First-principles data

Rh2PdIn3 (P4/mmm) by DFT (r2SCAN) → atomic volume 17 Å^3/atom